Simulation summary

PBEsol+SOC run on VSeTe (No. 156) finished: DOS near EF (about ±0.2 eV) = 0.766 states/eV per atom, largest on-site spin moment = 1.061 μ_B, maximum magnitude of the site-projected orbital moment = 0.006 μ_B